Computed values

compound & system & method & remark & C 1s core-level binding energy (CLBE, from the surface's pre-adsorption vacuum level, aligned to one measured peak) [eV] \\
\hline
hydroxylated α-cristobalite SiO2(101) (single silanols, 4.9 OH/nm²) & C atom (in C3H9OSi; bonded to 3 H and O) of the adsorbed product of the step O-SiMe3* + H2O2 → O-SiMe2(OMe)* + H2O (earlier: SiMe3(NMe2) binds at O-H and loses NMe2 as HNMe2), adsorption density 0.61 nm⁻² & HSE06 ΔSCF on r2SCAN+rVV10 geometries & its lab check passed, but had no case like this; the product may have lower forms & 292.25 \\